Simulation summary

monoclinic calcium titanium vanadium oxide (Ca₂TiVO₆) in #11
functional: r2SCAN+U
V/N: 11.0 Å³ per atom

orthorhombic lead terbium copper selenide (PbTbCuSe₃) in #62
functional: r2SCAN
44 component of the elastic stiffness tensor in Voigt notation: 31.4 GPa
55 component of the elastic stiffness tensor in Voigt notation: 15.9 GPa
66 component of the elastic stiffness tensor in Voigt notation: 25.4 GPa

CuScSnSe3 in Pnma
functional: r2SCAN
energy above the ground-state hull: 24 meV atom⁻¹
cohesive energy of the solid: 4.13 eV atom⁻¹
theoretical density: 5.41 g cm⁻³
formation energy E_f calculated with spin–orbit coupling (SOC): -0.995 eV atom⁻¹

tetragonal silver tin selenide (Ag₃SnSe₄) in #121
functional: r2SCAN+rVV10
shortest Sn–Se bond length: 2.56 angstrom
shortest Ag–Se bond length: 2.59 angstrom

trigonal sodium lead gallium fluoride (NaPbGaF₆) in #149
functional: r2SCAN shifted to the HSE06 gap
E_onset (direct absorption, α = 1/μm): 6.51 eV
calculated absorption onset relative to the band gap: 0.26 eV
E_onset (direct absorption, α = 10/μm): 6.74 eV
absorption coefficient at 589 nm from direct transitions: 0.00 per μm
ideal solar cell efficiency for a 0.5 μm thick absorber with direct absorption only: 0.0 %

layered perovskite MnK₂F₄
functional: HSE06
calculated band gap: 4.85 eV

tetragonal intermetallic ZrMn₂Ni₉ in #123
functional: r2SCAN
optical absorption per unit volume of a small spherical particle in water between 400 and 700 nm: 10 μm²/μm³
optical absorption per unit volume of a small spherical particle in water between 700 and 1350 nm: 4.4 μm²/μm³

tetragonal manganese germanide (MnGe₂) in #140
functional: r2SCAN
CIE L*: 79
CIELAB a*: 1
CIELAB yellow-blue coordinate b*: -3
CIELAB chroma: 3